[HSE06] Rb2O2 in Immm: calculated band-gap energy = 3.47 eV
[r²SCAN] potassium trisulfide in No. 36: magnetization M = 0.00 μB/atom
[Boltzmann equation in r²SCAN] gallium aluminum nitride GaAl₂N₃ in No. 156, temperature: 300: mean κ_lat at T = 300 K obtained by solving the phonon Boltzmann equation with r2SCAN force constants = 125.71 W/(m·K)
[r²SCAN] cesium platinum iodide in No. 225: electronic dielectric permittivity εel (r2SCAN meta-GGA) = 5.23